DFT results

compound	symmetry	theory	result
Cu2Si2AsP3	C2	r2SCAN	interband ε_2 at 0.5 eV 47; interband ε_2 at 0.75 eV 20; interband ε_2 at 1 eV 10; interband ε_2 at 1.25 eV 8.8; interband ε_2 at 1.5 eV 8.6; interband ε_2 at 2 eV 2.7
Ba7SiO4(BO3)3Br	P63mc	r2SCAN	DOS effective mass m_d* of the conduction band 2.5 m_0; effective density of states at the conduction band edge at room temperature 9.9e+19 cm^-3; spacing of the two lowest CBs 0.00 eV; hole effective mass m_h* 12 m_0; effective hole mass for density of states calculations 14 m_0; valence band effective density of states N_v at room temperature 1.3e+21 cm^-3
SrCa3Au	Cm	r2SCAN	K_0 21 GPa
HfNiBC	P4/nmm	r2SCAN	absolute value of eQV_zz/h at the nickel nucleus 11.1 MHz; highest NQR transition frequency for Ni 5.57 MHz; V_zz(B) -1.49 ×10²¹ V/m²; EFG asymmetry parameter η at the B site 0.00; absolute value of eQV_zz/h at the boron nucleus 1.46 MHz; highest NQR transition frequency for B 0.729 MHz
CaScTe2	R-3m	r2SCAN+rVV10	absorption cross section per particle volume (C_abs/V) for a small sphere immersed in water, 400 to 700 nm 8.1 μm²/μm³; absorption cross section per particle volume (C_abs/V) for a small sphere immersed in water, 700 to 1350 nm 17 μm²/μm³
YbThGe2O7	C2	r2SCAN	real part of the dielectric function at 633 nm 2.4; imaginary part of the dielectric constant at a wavelength of 633 nm 1.6
Ca2Pt2Sn	Immm	r2SCAN	volume per atom 22.6 Å^3/atom
Fe5Ga2B2	Cmce	r2SCAN	crystallographic density D_x 7.50 g/cc
TiCoB	P-62m	r2SCAN	average Bader volume of Ti 8.5 Å³; average Bader volume of Co 11.4 Å³; average Bader volume of B 10.4 Å³
MnCoCuGa	F-43m	r2SCAN	E_f -0.17 eV per atom
Bi2TiO5	Pnma	HSE06	calculated direct band gap 4.00 eV; calculated E_gap with SO coupling 3.39 eV; calculated E_g^dir (with SOC) 3.67 eV
Mn3Co5	Cmmm	r2SCAN	E_f -0.14 eV per atom